Within DFT-PBEsol, TlMgScCl6 (P312, No. 149) is found to have a formation enthalpy of -1.86 eV atom⁻¹.